Computed values

WC run on TaVC2 in #123 finished: density of states within about 0.2 eV of the Fermi level = 0.498 states/eV per atom, mean Fermi velocity = 5.253 10⁵ m/s
DFT-PBE run on Nd2VCrO6 in #123, at 8 GPa finished: density of states within about 0.2 eV of the Fermi level = 1.450 states/eV per atom, spin polarisation near the Fermi level = 86.65 %, largest spin moment on one atom = 3.156 μB
DFT-r2SCAN run on WMo3 in P4/mmm finished: density of states within about 0.2 eV of the Fermi level = 0.479 states/eV per atom
DFT (LDA) run on rhombohedral trinickel diselenide, -1.5% biaxial strain in the (0001) plane, other dimensions held finished: density of states within about 0.2 eV of the Fermi level = 0.398 states/eV per atom, energy relative to the unstrained cell = 6.902 meV/atom, mean in-plane stress, positive in tension = -5.632 GPa
MS2 run on GaAl2 in I4/mmm, at 2.5 GPa finished: density of states within about 0.2 eV of the Fermi level = 0.382 states/eV per atom
DFT (LDA) run on 1T-niobium ditelluride in #164, +3% biaxial strain in the (0001) plane finished: density of states within about 0.2 eV of the Fermi level = 0.695 states/eV per atom, mean Fermi velocity = 4.167 10⁵ m/s
RPBE run on LaVZn2 in P4/mmm, on the lattice of LaMnZn2 (remark: doubtful) finished: density of states within about 0.2 eV of the Fermi level = 1.004 states/eV per atom
DFT-PBE run on hcp aluminum, -1% biaxial strain in the (0001) plane finished: density of states within about 0.2 eV of the Fermi level = 0.423 states/eV per atom, mean Fermi velocity = 14.75 10⁵ m/s, mean in-plane stress, positive in tension = -1.323 GPa